{"formula": "amorphous indium-zinc oxide (5:1 In:Zn)", "case": "O atom (bonded to 3 In and 1 Zn; 2.60 Å from the defect) at an O vacancy holding two H (charge 0; as two H on metals; the missing O was bonded to 4 In and 1 Zn; nearest metals Zn at 1.7 Å, In at 2.4 Å, In at 2.6 Å, In at 2.7 Å and In at 2.7 Å)", "xc": "r²SCAN", "remark": "not checked against measurements; a learned potential made the glass; with the core hole its sign may differ", "initial-state O 1s core-level binding energy shift relative to the O average in the defect-free film [eV]": -0.02, "O 1s binding energy shift in the initial-state approximation, relative to the same atom without the defect [eV]": 0.09}
{"formula": "free-standing 2H-MoS2 monolayer with an adsorbed Si atom", "xc": "rev-vdW-DF2", "remark": "such values missed their lab check", "(2+/+) level relative to the valence band maximum [eV]": 0.12, "(2+/+) level's depth below the conduction band minimum [eV]": 1.61, "absolute (+2/+1) transition level (vacuum level = 0) [eV]": -6.04, "(+/0) level relative to the valence band maximum [eV]": 0.93, "(+/0) level's depth below the conduction band minimum [eV]": 0.80, "absolute (+1/0) transition level (vacuum level = 0) [eV]": -5.23}
{"formula": "the reaction CH2CHC(O)CHCHCHCH* + O* → CH2CHC(O)CHCHCHC* + OH* on Ni(111)", "xc": "harmonic transition-state theory on r²SCAN+rVV10//rev-vdW-DF2", "remark": "the same calculation in rev-vdW-DF2 missed its lab check on barriers; close to its periodic image, so may depend on the cell's size", "lg(kf/s⁻¹) at 200 °C, site-normalised, unit coverages": 1.4, "lg(kf/s⁻¹) at 300 °C, site-normalised, unit coverages": 3.5, "lg(kf/s⁻¹) at 400 °C, site-normalised, unit coverages": 5.0, "300 °C reverse rate constant per site at unit coverages, log10(k/s⁻¹)": 3.3}
{"formula": "melt-quenched amorphous InGaZnO4 (quench rate 3 K/ps)", "case": "12 O atoms (those within 4 Å of the defect) at an O vacancy (charge 0; the missing O was bonded to 1 Ga and 2 Zn; nearest metals Ga at 1.4 Å, Zn at 1.8 Å, Zn at 1.9 Å, Ga at 2.9 Å and Ga at 3.0 Å)", "xc": "r²SCAN", "remark": "not checked against measurements; a learned potential made the glass", "initial-state contribution to the mean oxygen 1s binding-energy shift from the same atoms in the absence of the defect [eV]": -0.10}
{"formula": "surface reaction SiClCH3(a) → CH3(a) + SiCl(a) over Si-terminated PtSi(011) (axes b < a < c)", "xc": "rev-vdW-DF2", "remark": "not checked against measurements", "reaction energy relative to isolated adsorbed species, without coadsorbate interactions [eV]": -0.50}
{"formula": "gaseous PbMe2", "case": "name: dimethyllead", "xc": "ωB97X-D3(BJ)", "Pb(center)–C(ligand) distance [Å]": 2.264, "angle between two Pb–C bonds [degrees]": 91}
{"formula": "wurtzite Al0.75Sc0.25N with 2.08% Lu on the cation sublattice", "case": "fully relaxed, one Al35Sc12LuN48 SQS, uniform switching through the layered hexagonal (P6_3/mmc) structure", "xc": "LDA", "remark": "the same calculation in r2SCAN+rVV10 missed its lab check; real films switch at far lower fields", "intrinsic coercive field from the maximum slope of the switching path, forward [MV/cm]": 12.9, "homogeneous-switching coercive field from the path's steepest slope, backward [MV/cm]": 12.3}
{"formula": "Ir", "sg": "Fm-3m", "case": "Mg on Ir's site at the 1/2⟨110⟩ 60° dislocation, Burgers vector 1/2⟨110⟩, line along ⟨110⟩, glide plane (111), one defect per 8.1 Å of line", "xc": "PBEsol", "remark": "the same calculation in r2SCAN missed its lab check in other metals", "defect–dislocation binding energy, positive for attraction [eV]": 0.72}